First-principles data

With r2SCAN, we obtain for WV2Ti in #225 (face: (1 0 0)) a γ_(100) for the most stable termination of 1.80 J/m^2 and a work function of the most stable (100) termination of 3.39 eV.
Calculations on Cs2SiF6 (caesium hexafluorosilicate) in #225 (face: (1 0 0)) with r2SCAN+rVV10 yield a γ_(100) for the most stable termination of 0.38 J/m^2.
With r2SCAN, we obtain for GeO2 in I4/m (face: (1 0 0)) a γ_(100) for the most stable termination of 0.80 J/m^2.
Calculations on Hf6La2BaN9 in #12 (face: (1 0 0)) with r2SCAN yield a γ_(100) for the most stable termination of 1.02 J/m^2 and a work function of the most stable (100) termination of 1.76 eV.
With r2SCAN, we obtain for Zr6CsSe8 in #147 (face: (1 0 0)) a γ_(100) for the most stable termination of 0.40 J/m^2 and a work function of the most stable (100) termination of 4.23 eV.